formula & space group & system & method & remark & result \\
\hline
oxidative attack by aqueous peroxyacetic acid on the Ge–H bond of the Ge model cluster Ge(GeH$_3$)F$_2$-H & - & microsolvated by 3 additional waters, 1 mol/L etchant, concerted oxidation & ωB97M-V/C-PCM//B3LYP-D4 & this method missed its lab check; the change with temperature is unreliable; B3LYP-D4 and ωB97M-V disagree, so the saddle may be misplaced; probably too high, as this functional overestimates saddles with a long O-O bond; ωB97M-V's barriers for Ge and SiGe are far above those from measured etch rates & log10 of the per-bond transition state theory rate in s⁻¹ at 80 °C in 1 M etchant -9.7 \\
reaction Ti(N(CH3)2)2Cl2(g) + 13 AlH(CH3)2(g) → Al3Ti(s) + 2 Al(N(CH3)2)(CH3)2(g) + 6 Al(CH3)3(g) + 2 Al(CH3)2Cl(g) + 13/2 H2(g) & - & - & RPBE//rev-vdW-DF2 & this method missed its lab check, putting depositions too far uphill & reaction energy without zero-point or thermal corrections -6.29 eV; reaction free energy at 200 °C with each gas at 1 bar -6.07 eV; reaction free energy at 300 °C with each gas at 1 bar -6.09 eV; reaction free energy at 400 °C with each gas at 1 bar -6.11 eV \\
Y$_2$Ni$_3$Si$_5$ & Ibam & r2SCAN cell and atomic positions, with b > a > c & LAK + Boltzmann transport with a constant relaxation time & the same calculation in r2SCAN missed its lab check on Hall coefficients for a constant mean free path & low-field ordinary Hall constant at 295 K for a field applied along the a direction (positive if hole-like) 7.96 ×10⁻¹⁰ m³/C; ordinary R$_H$ at 295 K (H ∥ b, low-field limit, negative if electron-like) 9.37 ×10⁻¹⁰ m³/C; low-field ordinary R$_H$ (295 K, H ∥ c) 14.8 ×10⁻¹⁰ m³/C; directional mean of the ordinary Hall coefficient for ω$_{cτ}$ ≪ 1 at 295 K (R$_H$ < 0 for electrons) 10.7 ×10⁻¹⁰ m³/C \\
clean (100) surface of silicon with p(2×2) ordering of buckled dimers & - & C atom (in C2H5O; bonded to 2 H, O and C) of reacted Si(OEt)4 (split into C6H15O3Si (on Si) and C2H5O (on Si)), surface concentration Γ = 0.85 nm⁻² & PBEsol ΔSCF on r2SCAN+rVV10 geometries & its lab check passed, but had no case like this; other products may be lower & BE(C 1s) relative to E$_{vac}$ of the surface prior to adsorption (single-line experimental calibration) 291.48 eV \\